Q: What does HSE06 give for an Y8C4Bi(110) slab in C2/m (6.9 Å film)?
A: The E_vac − E_VBM is 2.94 eV.

Q: What does PBEsol give for Ca3Mg4La in P4/mmm?
A: The cell volume per atom is 30.2 Å³ per atom.

Task: estimate the PBEsol result for Pd_Co in La6IrCo in R-3 (1 in 4).
Answer: ΔE_sub -0.79 eV

Task: estimate the EV93 result for N substituting for O in BaH4O2Br2 in C2/c (1 in 16).
Answer: computed highest occupied to lowest unoccupied eigenvalue gap 1.472 eV

Task: estimate the HSE12s result for the (110) surface of TiIrPdCu in F-43m (10.7 Å film).
Answer: work function 4.48 eV

Q: What does r2SCAN+rVV10+SOC give for HfTiRh6 in P4/mmm?
A: The average DOS within approximately ±0.4 eV of the Fermi level is 0.837 states/eV per atom.

Task: estimate the r2SCAN result for a RhTaO4(001) slab in P2/c (5.1 Å film).
Answer: surface formation energy 1.66 J/m²

Task: estimate the Stillinger-Weber (force field) result for ZnHg3Te4 in Pmn21.
Answer: isotropic shear modulus μ (Hill approximation) 15.60 GPa, Hill-averaged Young's modulus 41.91 GPa, maximum zone-centre vibrational frequency of the computational cell 251.1 cm⁻¹, Poisson's ratio νH in the Hill approximation 0.343, polycrystalline longitudinal sound velocity 2.938 km/s and polycrystalline transverse sound velocity 1.436 km/s

Task: estimate the PET-OMAD-S (machine-learned potential) result for Mg5PdIn2 in I4/mmm.
Answer: bulk elastic modulus 54 GPa

Task: estimate the LDA result for Rh3In in I4/mmm.
Answer: average DOS within approximately ±0.2 eV of the Fermi level 1.072 states/eV per atom and average Fermi velocity 1.888 10⁵ m/s

Q: What does HSE06 give for Ti5VRh6 in Immm?
A: The computed E_gap is 0.00 eV.

Task: estimate the r2SCAN+rVV10 result for Os substituting for Fe in BaFeAl3 in Pm-3m (1 in 7) (remark: doubtful: it includes the strain energy of another functional's geometry).
Answer: ΔE_sub -1.37 eV

Task: estimate the OFR2 result for Bi_Ta in HfZrTaS6 in P3m1 (1 in 4).
Answer: average DOS within approximately ±0.4 eV of the Fermi level 0.208 states/eV per atom

Q: What does PBEsol+DMFT give for neutral Va_V in VCuZn6 in P4/mmm (32-atom cell)?
A: The maximum PM-phase persistent d-shell moment is 1.560 μ_B and the maximum instantaneous local moment of a d shell is 2.510 μ_B.

Q: What does r2SCAN+D3(BJ)-ATM give for neutral Vac_B (site 1 of 5) in Al3B5N5P3 in Cm (32-atom cell, from the pure elements) (remark: doubtful: the cell, or its vacuum, may be too small for this result)?
A: The energy of formation is 3.97 eV.

Q: What does HSE06 give for Sb_S (next to 3 Cd and 1 Hg) in Cd5HgS2Se4 in P3 (25% Sb)?
A: The computed largest gap near EF is 0.881 eV and the computed highest occupied to lowest unoccupied eigenvalue gap is 0.000 eV.

Q: What does PET-MAD-S 1.6 (machine-learned potential) give for neutral Li_Rh in LiRhGa2 in Fm-3m (64-atom cell, from the pure elements)?
A: The energy of formation is 1.35 eV.

Task: estimate the N12 result for SrPuO4 in R-3m (remark: doubtful).
Answer: average DOS within approximately ±0.4 eV of the Fermi level 0.608 states/eV per atom and near-EF spin polarization 99.99 %

Q: What does PBEsol give for ZrCoCu2 in I4/mmm?
A: The average DOS within approximately ±0.4 eV of the Fermi level is 0.353 states/eV per atom.

Task: estimate the PBEsol result for TaTi3Ru4 in Im-3m.
Answer: ΔE_mix vs. Pm-3m TiRu and Pm-3m TaRu -26.38 meV per atom

Q: What does PBEsol give for a Ca4LaSe5(100) slab in I4/mmm (8.3 Å film)?
A: The work function is 2.67 eV.

Task: estimate the MACE-MPA-0 (machine-learned potential) result for ScRh2Sn in P4/mmm.
Answer: cell volume per atom 16.7 Å³ per atom

Task: estimate the HSEsol result for a WMoCrC3(11-20) slab in P3m1 (4.3 Å film).
Answer: computed E_gap 0.00 eV

Task: estimate the HSE06 result for a V4WRu(110) slab in P4/mmm (8.4 Å film).
Answer: average DOS within approximately ±0.2 eV of the Fermi level 0.673 states/eV per atom

Q: What does PBEsol give for Fe2Pd6CuAg in Cm?
A: The net spin moment is 0.74 Bohr magnetons per atom.

Q: What does r2SCAN+D3(BJ) give for Ag2SnTiS4 in Pmn2_1?
A: The cell volume per atom is 23.2 Å³ per atom.

Task: estimate the PBEsol result for the (100) surface of RhAsP in P21 (16.2 Å film) (remark: doubtful: the gap is so narrow that the bands may be crossed or inverted).
Answer: computed Eg (direct) 0.272 eV

Q: What does LDA (VWN) give for Zr2WSi2 in P4/mbm?
A: The average DOS within approximately ±0.4 eV of the Fermi level is 0.392 states/eV per atom.

Task: estimate the r2SCAN+SOC result for neutral Ir_La (site 3 of 3) in La7Ir3 in P6_3mc (40-atom cell).
Answer: average DOS within approximately ±0.4 eV of the Fermi level 0.940 states/eV per atom

Task: estimate the PBEsol result for Mg_Cu in NaCuHf2Se5 in P2_1/m (1 in 4).
Answer: ΔE_sub -0.47 eV

Task: estimate the HSE06 result for MgTaRh2 in I4/mmm.
Answer: average DOS within approximately ±0.2 eV of the Fermi level 0.264 states/eV per atom and average Fermi velocity 7.150 10⁵ m/s

Q: What does rev-vdW-DF2 give for a neutral P vacancy in ZrP2O6F2 in P-3 (33-atom cell, from the pure elements)?
A: The energy of formation is 16.17 eV.